Computed values

Calculations on CaAg2Ge2 (space group I4/mmm) (+1% uniaxial strain along [110]) with r2SCAN meta-GGA yield a density of states within about 0.2 eV of the Fermi energy of 0.282 states/eV per atom, an elastic strain energy of 0.421 meV atom⁻¹ and a uniaxial tensile stress (negative in compression) of 0.612 GPa. Calculations on BiIn4N2P (space group P3m1, No. 156) with MS1 yield a density of states within about 0.2 eV of the Fermi energy of 0.233 states/eV per atom. Calculations on Hf2Se4Te2Ti (space group P3m1, No. 156) with rVV10 yield a density of states within about 0.2 eV of the Fermi energy of 0.283 states/eV per atom, an arithmetic mean of the Voigt and Reuss shear moduli of 20.49 GPa, a polycrystalline Young's modulus (Hill) of 50.94 GPa, a C11 of 92.43 GPa, a C12 of 20.96 GPa and a C13 of 12.63 GPa. With r2SCAN+rVV10, we obtain for Mn2AlGe (space group I4mm) (-1% uniaxial strain along [110]) (remark: doubtful: the average over energy may be far from the value at the Fermi level itself, and can even change the other way) a density of states within about 0.2 eV of the Fermi energy of 0.577 states/eV per atom.